Simulation summary

* amorphous 2:1:1 indium-gallium-zinc oxide, In atom (bonded to 6 O; 3.83 Å from the defect) at an O vacancy (charge +2; the missing O was bonded to 1 In, 1 Ga and 2 Zn; nearest metals Zn at 1.9 Å, Ga at 2.0 Å, In at 2.0 Å, Zn at 2.7 Å and Zn at 3.7 Å): LAK on r²SCAN geometries (remark: such values missed their lab check, which had only other elements; a learned potential made the glass; includes a lasting rearrangement of the glass) quadrupole coupling C_Q of ¹¹⁵In 168 MHz
* low-density a-InGaZnO4 (ρ = 4.75 g/cm³), O atom (bonded to 2 In and 2 Zn at 1.90 to 2.25 Å), quenched, defect-free, sample ID 8: r²SCAN (remark: such values missed their lab check; a learned potential made the glass) quadrupole coupling C_Q of ¹⁷O -1.81 MHz, field-gradient asymmetry η 0.72
* V + Cs system (two neutral atoms in free space), lowest electronic state found, head-on collision, vs. center-of-mass energy: scalar-relativistic PBE0 (remark: not checked against measurements) distance of closest approach (at 1 eV) 2.267 Å, distance of closest approach (at 3 eV) 2.022 Å, distance of closest approach (at 10 eV) 1.727 Å, distance of closest approach (at 30 eV) 1.448 Å, distance of closest approach (at 100 eV) 1.139 Å, distance of closest approach (at 300 eV) 0.873 Å
* H-terminated Si(111) (one H per surface Si atom), ordered monolayer of the alkene C8H8 (Si-H* + R-CH=CH2 → Si-CH2CH2R*, R = phenyl), 2-molecule cell, 5.21 molecules/nm²: rev-vdW-DF2 (remark: this kind of calculation missed its lab check; such changes were mostly too negative) change in work function on coating (the step in the vacuum level, with no band bending) -0.72 eV
* amorphous 10:1:1 indium-gallium-zinc oxide, In atom (bonded to 6 O at 2.12 to 2.26 Å), quenched, defect-free, sample ID 4: HSE06 on r²SCAN geometries (remark: such values missed their lab check, which had only other elements; a learned potential made the glass) quadrupole coupling C_Q of ¹¹⁵In -117 MHz
* TiO2:Ce (rutile, 3 Ce_Ti in 8 f.u.), C2, one SQS, σij = 0: r²SCAN+rVV10 (remark: not checked against measurements) effective coordination number of Ce 5.9, largest displacement of Ce from its ideal site 0.30 Å, largest displacement of O from its ideal site 0.40 Å
* porous organosilicate glass (SiCOH) with two methyl groups to three Si (modelled as Si27C18O45H54), reaction Si-O + H2O → Si-OH + H-O of one molecule with one Si-O bond, at the bond with the lowest transition state found: rev-vdW-DF2 on r²SCAN+rVV10 geometries (remark: barely checked against measurements; the glass is a bond-switching model; probably about 0.2 eV too low, to judge by coupled cluster on molecules) activation barrier (from the molecule's lowest state beside the bond) 1.32 eV
* loss of one H atom from adsorbed CH2CCH2 to the surface, forming CH2CCH* and H*, on Al-terminated RuAl(100): optB88-vdW//rev-vdW-DF2 (remark: not checked against measurements) reaction energy (each species adsorbed separately) 0.30 eV
* Al3Sc (scandium trialuminide) in Pm-3m, chromium-on-aluminum substitution: GGA-PBEsol local magnetic moment of the Cr defect atom along the cell's 2.91 μB
* layer of adsorbed methylcyclopentadienyl on Pt(111), in-plane cell area 1.29 nm²: rev-vdW-DF2 (remark: a forced packing, past saturation) work function (3.9 per nm²) 3.67 eV, mean Bader charge per adsorbate (3.9 per nm²) -0.07 e
* hydroxylated (101) surface of α-cristobalite SiO2, 4.9 OH nm⁻², all single silanols, reaction O-Ru(C5H5)* + H2O → O-Ru(OH)* + CpH (co-reactant's ligand exchange; following O-H* + RuCp2 → O-Ru(C5H5)* + CpH; the grafted Ru is bonded to one O and one OH of the surface), A = 1.63 nm² per surface cell: transition-state theory on RPBE//r²SCAN+rVV10 (remark: r2SCAN+rVV10 missed its lab check on barriers; a lower path may exist; a spin crossing wasn't calculated; the products lie above the transition state) log10 of the rate of crossing the barrier in s⁻¹ (from the gas at 1 Torr, per free site, 200 °C) -7.2, log10 of the rate of crossing the barrier in s⁻¹ (from the gas at 1 Torr, per free site, 300 °C) -5.8, log10 of the rate of crossing the barrier in s⁻¹ (from the gas at 1 Torr, per free site, 400 °C) -4.7, log10 of the rate constant of crossing the barrier in s⁻¹ (from the adsorbed state, 100 °C) -4.1, log10 of the rate constant of crossing the barrier in s⁻¹ (from the adsorbed state, 200 °C) -0.8, log10 of the rate constant of crossing the barrier in s⁻¹ (from the adsorbed state, 300 °C) 1.4
* isolated slab with 3 metal-atom layers built from bulk ferroelectric Pca21 Hf0.5Zr0.5O2 in the (001) orientation, polar c axis, layer-by-layer Hf/Zr ordering, OH⁻ and H⁺ adsorbed on the positive and negative faces respectively, each at 1 per 26 Å²: r²SCAN+rVV10 (remark: not checked against measurements) effective coordination number in cation layer 1 (counted from the polarization's positive face) 5.6, effective coordination number in cation layer 2 (counted from the polarization's positive face) 6.6, effective coordination number in cation layer 3 (counted from the polarization's positive face) 5.8